Within r²SCAN+rVV10 shifted to the HSE06 gap, ordered BaTe0.5S0.5 (Pmmn) is found to have a refractive index at long wavelengths of 2.24, an electronic permittivity of 5.03, a refractive index at 589 nm of 2.41, a birefringence at long wavelengths of 0.005, a birefringence at 589 nm of 0.016 and an onset of direct absorption at 1 per μm of 2.64 eV.